* α-alumina, F–Hf complex (FO–HfAl), charge -1, spin 1/2, about C1 symmetry, nucleus: O with 4 Al at 1.86 to 1.98 Å, 3.28 Å from the atom with the most spin: r2SCAN on HSE06 geometries C_Q(¹⁷O) 2.36 MHz, spin density integrated over the atom's Voronoi cell 0.015 electrons
* monoclinic hafnium oxide (space group P21/c, no. 14), W–H complex (W_Hf–H_i), charge -1, spin 1, about C1 symmetry, nucleus: O with 3 Hf at 2.15 to 2.19 Å and 1 W at 2.28 Å, 2.28 Å from the atom with the most spin: r2SCAN on HSE06 geometries C_Q(¹⁷O) -0.52 MHz, spin density integrated over the atom's Voronoi cell 0.060 electrons
* m-zirconia, Zr-site vanadium, charge +2, spin 1/2, about C1 symmetry, nucleus: O with 1 V at 1.71 Å and 2 Zr at 2.28 to 2.45 Å, 2.6 Å from the atom with the most spin: r2SCAN on HSE06 geometries (remark: a lower, rearranged state exists) C_Q(¹⁷O) -1.53 MHz, spin density integrated over the atom's Voronoi cell 0.023 electrons
* α-quartz silica, Ga–K complex (Ga_Si–K_i), charge +1, spin 1/2, about C1 symmetry, nucleus: O with 1 Si at 1.62 Å, 1 Ga at 1.81 Å and 1 K at 2.77 Å, 2.47 Å from the atom with the most spin: PBEsol on HSE06 geometries (remark: HSE06, which gave the structure, may spread the hole too far; the sign means little, as η is near 1) C_Q(¹⁷O) 4.62 MHz